Sr2ZrTiO6 [#38] | PBEsol | CBM effective mass 2.71 mₑ
TiO2(B) [#12], biaxially strained by -1.2% in the (010) plane | GFN1-xTB (tight binding) (remark: doubtful) | CBM effective mass 2.43 mₑ [measured: unstrained TiO2 (anatase, I41/amd): electron mass = 1 m_e (smallest effective mass, slightly oxygen-deficient)]
ZnHgSSe [#156], 1 GPa | GLLB-SC | CBM effective mass 0.08 mₑ
Sr2GaSbO6 [#124] | vdW-DF-cx | CBM effective mass 0.29 mₑ